| formula | symmetry | system | method | field gradient Vzz at Sc [10²¹ V/m²] | asymmetry η of the gradient at Sc | quadrupole coupling of ⁴⁵Sc [MHz] | frequency of ⁴⁵Sc's highest NQR line [MHz] |
|---|---|---|---|---|---|---|---|
| cubic Sc₂Hg₂O | Fd3̄m | element: Sc | r²SCAN+rVV10 with spin-orbit coupling | -11.61 | 0.00 | 61.77 | 13.24 |